Computed values

formula, symmetry, functional, result
C₇H₆N₆O₂, P-1, r2SCAN + SOC, r2SCAN gap with the coupling 2.10 eV
La-Pt-Ga compound La₂Pt₅Ga₃, Ibam, DFT (r2SCAN), width of hyperbolic range 0.00 eV; mean interband ε2 from 800 to 2500 nm 43
LiMnHP₂O₇, P-1, r2SCAN+U, nearest neighbours (H–O) 1.03 Å; nearest neighbours (P–O) 1.50 Å; nearest neighbours (Li–O) 1.98 Å; nearest neighbours (Mn–O) 2.09 Å
actinium cobalt oxide (AcCo₄O₈), C2/m, hybrid DFT (HSE06), sizes of the largest moments within atomic spheres (Co) 1.01 μB
scandium nickel copper silicide (ScNiCuSi₂), I-4m2, DFT (r2SCAN), interband ε2 (3 eV) 14; interband ε2 (5 eV) 9.7
Cu₃PSe₂S₂, Pmn2₁, r2SCAN shifted to the HSE06 gap, refractive index at 589 nm (along a) 3.29; refractive index at 589 nm (along b) 3.67; refractive index at 589 nm (along c) 3.55
vanadium oxide (V₂O₅), Pnma, r2SCAN+rVV10, hole mass (along a) 3.3 m_e; hole mass (along b) 4.3 m_e; hole mass (along c) 7.7 m_e
Ta-Co-Au compound TaCoAu, I4mm, DFT (r2SCAN), resistivity times mean free path along worst axis 89.5 ×10⁻¹⁶ Ω m²